* NbTa2 (space group Fd-3m, No. 227): HSE06 hybrid DFT density of states N(E) averaged over approximately E_F ± 0.2 eV 1.135 states/eV per atom, Voigt–Reuss–Hill shear modulus 39.32 GPa, VRH Young's modulus 110.6 GPa, elastic stiffness constant C11 263.6 GPa, elastic stiffness constant C12 164.8 GPa, elastic stiffness constant C44 33.72 GPa
* TaCrSiC3 (space group P3m1, No. 156): HISS density of states N(E) averaged over approximately E_F ± 0.2 eV 0.135 states/eV per atom, spin polarization ratio near the Fermi energy 32.45 %, max. atomic spin moment m_s 2.563 μB
* Cd4Co (space group I4/m, No. 87), (001)-plane biaxial strain: +2.25%, cell clamped out of plane: HSEsol density of states N(E) averaged over approximately E_F ± 0.2 eV 0.260 states/eV per atom, strain energy E_s 7.575 meV atom⁻¹, mean in-plane stress (negative in compression) 2.672 GPa
* omega-Nb: r2SCAN meta-GGA density of states N(E) averaged over approximately E_F ± 0.2 eV 0.942 states/eV per atom, Fermi velocity averaged over the Fermi surface 4.893 10⁵ m/s